DFT results

Crystal; Space group; System; Method; Remark; Lowest optical phonon at the zone centre (negative if imaginary) [cm⁻¹]
Fe₂AgIn₃; P4/mmm, no. 123; -; HSE06; doubtful: it relaxed to a cell whose proportions differ from the given one's by over 8%; 44.23
SrHfTeO₆; P312, no. 149; -; SevenNet-l3i5 (machine-learned potential); -; 90.81
HgMgS₂; R3m, no. 160; -; PBEsol; -; 43.13
MgZnS2; P-4m2; -0.75% biaxial strain in the (001) plane; SevenNet-l3i5 (machine-learned potential); -; 101.4